Q: What does DFT-PBEsol give for CoPt3Al6 [P3m1]?
A: The density of states N(E) averaged over approximately E_F ± 0.4 eV is 0.320 states/eV per atom.

Task: estimate the HSE06@PBE result for the (110) ordered Mg0.5Cd0.5O surface [P4/mmm, #123] (slab thickness = 9.2 Å).
Answer: CBM depth below vacuum 3.62 eV